Q: What does WC give for Ba1 La1 Mn2 S5 (P4/mmm)?
A: The net magnetic moment μ is 0.93 μ_B/atom.

Q: What does GGA-PBEsol give for Fe2Te3 (R-3)?
A: The net magnetic moment μ is 0.43 μ_B/atom.

Task: estimate the PBEsol+SOC result for Ag3 Cr1 H6 (C2/m).
Answer: net magnetic moment μ 0.30 μ_B/atom

Q: What does GGA-PBEsol give for Fe3Pt2Pd3 (P-4m2)?
A: The net magnetic moment μ is 1.34 μ_B/atom.

Task: estimate the GGA-PBEsol result for As2 Ba2 Mn1 N1 Ni1 (P1) (ferromagnetic alignment).
Answer: net magnetic moment μ 0.22 μ_B/atom

Q: What does r2SCAN meta-GGA give for HgMn3Se3Te (P3m1) (remark: not the ground state)?
A: The net magnetic moment μ is 1.88 μ_B/atom.

Task: estimate the r2SCAN meta-GGA result for Au1 F6 Ru1 (R-3m).
Answer: net magnetic moment μ 0.38 μ_B/atom

Q: What does GGA-PBEsol give for LuMn2Sn2 (I4/mmm) (-3% biaxial strain in the (100) plane) (remark: not the ground state)?
A: The net magnetic moment μ is 0.00 μ_B/atom.

Q: What does PBEsol+SOC give for Ba1 Ni1 O5 Yb2 (Immm) (+0.75% [001] uniaxial strain) (remark: 4f moments left out)?
A: The net magnetic moment μ is 0.16 μ_B/atom.

Q: What does MS-B86bl give for Fe3CoPtNi7 (Pmm2)?
A: The net magnetic moment μ is 1.36 μ_B/atom.

Q: What does GGA-PBEsol give for Co1 Cr1 Pt6 (P4mm) (-1% (001) biaxial strain)?
A: The net magnetic moment μ is 0.00 μ_B/atom.

Q: What does HSE06 hybrid DFT give for Cu4 Ni4 Ru1 (I4/mmm)?
A: The net magnetic moment μ is 0.59 μ_B/atom.